## hexagonal Ni3U (space group P63/mmc)
r2SCAN, from the Fermi surface results
mean plasma frequency: 2.33 eV

## trigonal YCa2 (space group P-3m1)
r2SCAN, from the Fermi surface results
mean plasma frequency: 2.25 eV

## tetragonal SnIn3Au2 (space group P-4m2)
r2SCAN, from the Fermi surface results
mean plasma frequency: 6.23 eV

## B19 IrW
r2SCAN, from the Fermi surface results
mean plasma frequency: 6.58 eV

## monoclinic Zr4Hf2KAs3Te6 (space group C2/m)
r2SCAN, from the Fermi surface results
mean plasma frequency: 3.11 eV

## cubic Ta4Ba3O12 (space group Im-3m)
r2SCAN, from the Fermi surface results
mean plasma frequency: 3.67 eV

## hexagonal Y3N2Cl (space group P63/mmc)
r2SCAN, from the Fermi surface results
mean plasma frequency: 2.92 eV

## Ag3Au2In (space group Pmmm)
r2SCAN, from the Fermi surface results
mean plasma frequency: 7.74 eV

## tetragonal Sc5CN4 (space group I4/m)
r2SCAN, from the Fermi surface results
mean plasma frequency: 3.33 eV

## rhombohedral Zn3Ag (space group R-3m)
r2SCAN, from the Fermi surface results
mean plasma frequency: 8.68 eV

## tetragonal Ta5Ge3 (space group I4/mcm)
r2SCAN, from the Fermi surface results
mean plasma frequency: 3.94 eV

## cubic Hf3LiN4 (space group Pm-3m)
r2SCAN, from the Fermi surface results
mean plasma frequency: 5.35 eV

## orthorhombic Al4Ir (space group Cmmm)
r2SCAN, from the Fermi surface results
mean plasma frequency: 4.47 eV

## tetragonal ZrScN2 (space group P4/mmm)
r2SCAN, from the Fermi surface results
mean plasma frequency: 6.53 eV

## monoclinic Au5Si3 (space group C2)
r2SCAN, from the Fermi surface results
mean plasma frequency: 2.78 eV

## Hf3Pd (space group Cmcm)
r2SCAN, from the Fermi surface results
mean plasma frequency: 2.44 eV